{"compound": "monoclinic AgHfO₅P", "space_group": "C2/c", "method": "r2SCAN meta-GGA", "calculated bandgap [eV]": 3.4}
{"compound": "orthorhombic AgSn₂Te₃", "space_group": "Immm", "method": "GGA-PBEsol", "bulk modulus B0 [GPa]": 56}